## BaPd(SeO3)2 (C2/c)
r2SCAN + SOC results
intrinsic σ/τ at 900 K: 6.3e-05 ×10¹⁸ per Ω m s

## CdAl4As4Se (R3m)
HSE06 + SOC results
intrinsic σ/τ at 900 K: 1.1e-05 ×10¹⁸ per Ω m s

## La2AuP2O (C2/m)
HSE06 + SOC results
σ/τ (no doping, second principal direction, T = 300 K): 0.086 ×10¹⁸ per Ω m s

## K4UO5 (P-1)
r2SCAN + SOC results
remark: The holes are so heavy that they may hop rather than move in bands, which the calculation assumes
undoped electrical conductivity over relaxation time along the best-conducting direction at 900 K: 5.3e-06 ×10¹⁸ per Ω m s
σ/τ (no doping, second principal direction, T = 900 K): 1.8e-06 ×10¹⁸ per Ω m s
lowest principal conductivity over scattering time at 900 K without doping: 1.1e-06 ×10¹⁸ per Ω m s

## Ca3Pb (Pm-3m)
HSE06 + SOC results
intrinsic σ/τ at room temperature: 13 ×10¹⁸ per Ω m s
intrinsic σ/τ at 600 K: 16 ×10¹⁸ per Ω m s
intrinsic σ/τ at 900 K: 22 ×10¹⁸ per Ω m s

## ordered CdTe0.8Se0.2 (P3m1)
r2SCAN + SOC results
remark: The undoped crystal's own electrons and holes change the coefficient by 10 μV/K or more up to 10¹⁹ per cm³ at 900 K, and the second set's often at heavier doping and lower temperature too. Those values hang on the gap, and on giving electrons and holes the same relaxation time. r2SCAN usually makes a gap too narrow. HSE06 gives these bands a gap of 0.89 eV
relaxation-time-normalized electrical conductivity of the undoped crystal parallel to the c axis at room temperature: 9.3e-06 ×10¹⁸ per Ω m s
relaxation-time-normalized electrical conductivity of the undoped crystal parallel to the c axis at 600 K: 0.0039 ×10¹⁸ per Ω m s
relaxation-time-normalized electrical conductivity of the undoped crystal parallel to the c axis at 900 K: 0.031 ×10¹⁸ per Ω m s

## La3CuSiS7 (P63)
r2SCAN + SOC results
intrinsic σ/τ at 900 K: 3.6e-05 ×10¹⁸ per Ω m s

## Sb4SiTe7 (P-3m1)
r2SCAN + SOC results
remark: The undoped crystal's own electrons and holes change the coefficient by 10 μV/K or more up to 10¹⁸ per cm³ at 300 K, up to 10¹⁹ at 600 K and up to 10²⁰ at 900 K, and the second set's often at heavier doping and lower temperature too. Those values hang on the gap, and on giving electrons and holes the same relaxation time. r2SCAN usually makes a gap too narrow. HSE06 gives these bands a gap of 0.08 eV
intrinsic σ/τ at 900 K: 5.5 ×10¹⁸ per Ω m s